## hexagonal V2WB6 (P6/mmm)
r2SCAN results
lightness (L*): 82
CIELAB a*: 4
b*: 8
chroma C*: 9

## Sc2IrSi2 (C2/m)
r2SCAN results
lightness (L*): 73
CIELAB a*: 1
b*: 0.00
chroma C*: 1

## rhombohedral Hg5Te4S (R3m)
r²SCAN+rVV10 results
lightness (L*): 68
CIELAB a*: -1
b*: 6
chroma C*: 6

## cubic LaNi4Sn12 (Im-3)
r2SCAN results
lightness (L*): 85
CIELAB a*: -1
b*: -1
chroma C*: 2

## tetragonal RhPtAl (I4mm)
r2SCAN results
lightness (L*): 80
CIELAB a*: -1
b*: 4
chroma C*: 4

## hexagonal Ca5Sb3 (P63/mcm)
r²SCAN+rVV10 results
lightness (L*): 69
CIELAB a*: -5
b*: -1
chroma C*: 5

## orthorhombic Hf2Pd2Au (Cmcm)
r2SCAN results
lightness (L*): 69
CIELAB a*: 0.00
b*: 3
chroma C*: 3

## monoclinic SbTeSe4 (P2/m)
r²SCAN+rVV10 results
lightness (L*): 76
CIELAB a*: -3
b*: -1
chroma C*: 3

## tetragonal SrPt2GaSi (P4/nmm)
r2SCAN results
lightness (L*): 81
CIELAB a*: 3
b*: 2
chroma C*: 4

## monoclinic Ta3Nb2Mo (P21/m)
r2SCAN results
lightness (L*): 77
CIELAB a*: 2
b*: 0.00
chroma C*: 2

## tetragonal Zr5AgIn4 (P4/mmm)
r2SCAN results
lightness (L*): 74
CIELAB a*: 1
b*: 1
chroma C*: 2

## orthorhombic La3Ga8 (Immm)
r2SCAN results
lightness (L*): 80
CIELAB a*: 1
b*: 2
chroma C*: 2